Calculations on ZnBi2Te4 (space group R-3m) with HSE06 (remark: doubtful: the step to a band edge, which was taken from another method's bands, may not hold here) yield a calculated bandgap energy of 0.39 eV. Calculations on the (001) facet of NaCl-type yttrium arsenide (thickness t = 11.5 Å) with r²SCAN yield a density of electronic states g(E) within roughly 0.2 eV on either side of the Fermi level of 0.048 states/eV per atom. Calculations on the (110) facet of L10 PtZn (thickness t = 18.3 Å) with revPBE yield a density of electronic states g(E) within roughly 0.2 eV on either side of the Fermi level of 0.265 states/eV per atom. With PBE, we obtain for the (110) facet of TiCoCu2 (space group Pmmm) (thickness t = 8.7 Å) (remark: doubtful) a surface energy of 1.63 J/m^2.